DFT results

According to r2SCAN+rVV10, the potassium mercury bismuth telluride K12Hg2BiTe5 [R-3m] has a theoretical density of 3.32 g/cm3, an energy relative to competing phases of 16 meV atom⁻¹ and an E_coh of 2.36 eV atom⁻¹. According to DFT (r2SCAN), the (210) face of titanium cobalt germanide TiCoGe [F-43m] has a surface energy of 1.8 J/m^2. According to DFT (r2SCAN), the lead bismuth vanadium oxide Pb2BiVO6 [Cmc21] has a theoretical density of 7.77 g/cm3, an energy relative to competing phases of 7 meV atom⁻¹ and an E_coh of 4.76 eV atom⁻¹. According to hybrid DFT (HSE06), K8Tl3MgTaO3F12 [I4mm] has a computed band gap E_g of 3.9 eV. At the r2SCAN+U level, the scandium molybdenum oxide ScMoO4 [Pbcn] shows an average volume per atom of 12 Å³/atom. According to DFT (r2SCAN), the (110) face of Co-Hf-Ga compound Co2HfGa [Fm-3m] has an E_vac − E_F of 4.3 eV. According to DFT (r2SCAN), MgSiB2(102) [P42/mmc] has a surface energy of 1.3 J/m^2. At the DFT (r2SCAN) level, the (131) face of Ta-Mo-Ga compound TaMo4Ga [Cmmm] shows a surface energy of 2.5 J/m^2. At the OFR2 level, Pd9Pt2Ge2Te4 [Fmm2] shows an average volume per atom of 18 Å³/atom. According to DFT (r2SCAN), the (110) face of Ta-Co-Rh compound Ta2Co3Rh3 [Im-3m] has a surface energy of 2.6 J/m^2. At the DFT (r2SCAN) level, the (110) face of bismuth rhodium sulfide BiRhS [P213] shows a surface energy of 1.1 J/m^2. According to DFT (r2SCAN), Sn7Ge3O20 [Cmmm] has an E_form of -1.8 eV atom⁻¹. At the DFT (r2SCAN) level, Ba7Sr16CaFe16N32 [P1] shows a computed band gap E_g of 0.7 eV. According to DFT (r2SCAN), BPH [P3m1] has a theoretical density of 2.11 g/cm3, an energy relative to competing phases of 23 meV atom⁻¹ and an E_coh of 4.28 eV atom⁻¹. In the lab, CaSc2O4 (Pnma) shows a density of 3.89 g/cm³. At the DFT (PBEsol) level, the calcium scandium oxide CaSc2O4 [Fd-3m] shows a theoretical density of 3.51 g/cm3 and an energy relative to competing phases of 20 meV atom⁻¹. According to the study of a defect (r2SCAN, against HSE06's band edges), an interstitial hydrogen atom in barium calcium tin telluride Ba2CaSnTe4 [Pmc21] has an E_form (mid-gap Fermi level, growth conditions favoring the defect) of 1.33 eV.